Calculated properties

Within HSE06, Hf2Pt9Bi (P4/mmm) is found to have an electronic density of states near the Fermi level (within about 0.4 eV) of 0.278 states/eV per atom.
Within r²SCAN, the neutral Nb vacancy (VNb) in Hf2Nb2CN3 (P4/mmm) (32-atom cell) is found to have an electronic density of states near the Fermi level (within about 0.4 eV) of 0.326 states/eV per atom.
YZrSb (I4/mmm) was studied in r2SCAN+SOC, where its electronic density of states near the Fermi level (within about 0.4 eV) equals 0.911 states/eV per atom.
A substitutional Ti impurity at the Zr site (TiZr) in dizirconium carbide (P-3m1) (5.56% Ti) was studied in TM, where its electronic density of states near the Fermi level (within about 0.4 eV) equals 0.811 states/eV per atom.
The neutral Nb vacancy (VNb) in TiNb2Sb (P42/mmc) (32-atom cell) was studied in r²SCAN, where its electronic density of states near the Fermi level (within about 0.4 eV) equals 0.962 states/eV per atom.
Within r2SCAN+rVV10, a substitutional Pb impurity at the Nb site (PbNb) (site 1 of 3) in Zr3Nb3C2N4 (P4mm) (1 in 12) is found to have an electronic density of states near the Fermi level (within about 0.4 eV) of 0.327 states/eV per atom.
The neutral S vacancy (VS) (3-fold site) in In5S8 (I-4m2) (26-atom cell) was studied in r2SCAN+D3(BJ)-ATM+SOC, where its electronic density of states near the Fermi level (within about 0.4 eV) equals 0.022 states/eV per atom.
Within r2SCAN+D3(BJ), TiSn3NbS10 (P3m1) is found to have an electronic density of states near the Fermi level (within about 0.4 eV) of 0.222 states/eV per atom.
Neutral antisite Ni on the Sn sublattice (NiSn) in Ni7Sn (Fm-3m) (32-atom cell) was studied in r2SCAN+rVV10, where its electronic density of states near the Fermi level (within about 0.4 eV) equals 1.024 states/eV per atom, its spin polarization near the Fermi level equals -66.48 %, its net μ_spin per cell equals 18.18 μB and its largest on-site spin moment equals 0.939 μB.
Within PBEsol, ZrPd6Bi (P4/mmm) is found to have an electronic density of states near the Fermi level (within about 0.4 eV) of 0.422 states/eV per atom.
Pb substituting for Mg (site 3 of 3) in Mg3NbIr4 (P4/mmm) (1 in 12) was studied in PBEsol, where its electronic density of states near the Fermi level (within about 0.4 eV) equals 0.201 states/eV per atom.
A substitutional Bi impurity at the Ti site (BiTi) (site 2 of 2) in TaTi2SnSe8 (P3m1) (25% Bi) was studied in OFR2, where its electronic density of states near the Fermi level (within about 0.4 eV) equals 0.386 states/eV per atom.
Within HSE06, Pd substituting for Cu in Ti6CuZn (P4/mmm) (1 in 4) is found to have an electronic density of states near the Fermi level (within about 0.4 eV) of 0.912 states/eV per atom.
Neutral antisite Pd on the Sn sublattice (PdSn) in Pd6Sn2Te (P-62m) (27-atom cell) was studied in HISS, where its electronic density of states near the Fermi level (within about 0.4 eV) equals 0.228 states/eV per atom.
Within HSE06, a substitutional Zr impurity at the Y site (ZrY) in LaYAgZn (P4mm) (1 in 8) is found to have an electronic density of states near the Fermi level (within about 0.4 eV) of 0.729 states/eV per atom.
Within HISS, Ta2Mo3 (I4/mmm) is found to have an electronic density of states near the Fermi level (within about 0.4 eV) of 0.472 states/eV per atom.
Within HSE06, Nb2IrPdSi2 (Pmc21) is found to have an electronic density of states near the Fermi level (within about 0.4 eV) of 0.359 states/eV per atom.
Within HISS, TaNb12Sb3 (Pmmm) is found to have an electronic density of states near the Fermi level (within about 0.4 eV) of 0.479 states/eV per atom.
A substitutional Cr impurity at the Mo site (CrMo) in Nb2MoSi2 (P4/mbm) (1 in 6) was studied in r²SCAN, where its electronic density of states near the Fermi level (within about 0.4 eV) equals 0.581 states/eV per atom, its spin polarization near the Fermi level equals 0.39 % and its largest on-site spin moment equals 2.879 μB.
high-pressure cubic palladium(II) fluoride was studied in rMS-RPBEl, where its electronic density of states near the Fermi level (within about 0.4 eV) equals 0.720 states/eV per atom.
Sr2AlTe4 (P21/m) was studied in PBEsol, where its electronic density of states near the Fermi level (within about 0.4 eV) equals 0.075 states/eV per atom.
Within HSE06, a neutral Mo vacancy (next to 4 Mo and 4 W) in W2Mo5 (I4/mmm) (35-atom cell) is found to have an electronic density of states near the Fermi level (within about 0.4 eV) of 0.442 states/eV per atom.
Y2ScGa6 (P-31m) was studied in PBEsol, where its electronic density of states near the Fermi level (within about 0.4 eV) equals 0.472 states/eV per atom.
Within r²SCAN, a neutral Rh interstitial in YRhPtSi2 (I-4m2) (25-atom cell) is found to have an electronic density of states near the Fermi level (within about 0.4 eV) of 0.447 states/eV per atom.
Within r²SCAN, a neutral Ca vacancy in Ca2Pt4Zn3Ga (P-4m2) (30-atom cell) is found to have an electronic density of states near the Fermi level (within about 0.4 eV) of 0.301 states/eV per atom.
A substitutional Cd impurity at the Au site (CdAu) in Nb2AuC (R-3m) (1 in 7) was studied in HSEsol, where its electronic density of states near the Fermi level (within about 0.4 eV) equals 0.422 states/eV per atom.
Within rev-vdW-DF2, Hf2MoN3 (P-6m2) is found to have an electronic density of states near the Fermi level (within about 0.4 eV) of 0.542 states/eV per atom.
LaB2 (P6/mmm) was studied in PBEsol, where its electronic density of states near the Fermi level (within about 0.4 eV) equals 0.572 states/eV per atom, its polycrystalline shear modulus in the Voigt-Reuss-Hill approximation equals 79.23 GPa, its VRH Young's modulus equals 198.1 GPa, its elastic modulus C11 equals 190.2 GPa, its elastic modulus C12 equals 89.69 GPa and its elastic modulus C13 equals 91.45 GPa.
Within HISS, the neutral Zn vacancy (VZn) in CaAuZn2Ge (I4mm) (25-atom cell) is found to have an electronic density of states near the Fermi level (within about 0.4 eV) of 0.304 states/eV per atom.
A substitutional W impurity at the Zr site (WZr) in YZr2Pt9 (P4/mmm) (1 in 4) was studied in r²SCAN, where its electronic density of states near the Fermi level (within about 0.4 eV) equals 0.284 states/eV per atom.
Within r²SCAN, Hf7PdN8 (P1) (middle pair) (remark: doubtful: a label or description may not fit the structure that was computed) is found to have an electronic density of states near the Fermi level (within about 0.4 eV) of 0.220 states/eV per atom and a pair binding energy (negative = bound) of -0.576 eV.
Within rMS-RPBEl, LaYSi2 (Amm2) is found to have an electronic density of states near the Fermi level (within about 0.4 eV) of 0.629 states/eV per atom.